Calculated properties

Within r2SCAN, Al substituting for Co at the Σ5 (310)[001] symmetric tilt grain boundary in fluorite CoSi2 (1.12 solute atoms per nm²) (remark: not checked against measurements; a lower structure may exist) is found to have a segregation energy from the same sort of site in bulk CoSi2 (negative if bound) (most stable site) of -2.25 eV.